Simulation summary

crystal & space group & case & method & remark & result \\
\hline
monoclinic Ca2 O7 P2 & C2/m & - & BEEF-vdW & - & transverse elastic wave velocity in the polycrystal 3.942 km/s; θ$_{D}$ from elastic constants 548.3 K \\
tetragonal Ba1 Ni2 P2 & I4/mmm & +3.6% biaxial strain in the (001) plane & HSE06 & - & DOS within ~0.2 eV of E$_{F}$ 0.481 states/eV per atom; E$_{strained}$ − E$_{unstrained}$ 26.74 meV/atom; mean biaxial stress (tension positive) 5.947 GPa \\
rhombohedral La2 O6 Pb1 Ti1 & R$\bar{3}$ & - & rSCAN & doubtful: it includes the strain energy of another functional's geometry & heat of formation -3.11 eV atom⁻¹ \\
rhombohedral Cs3 Li1 Rb2 Sb2 & R$\bar{3}$m & - & HISS & - & computed lowest direct band-gap energy E$_{dir}$ 1.857 eV \\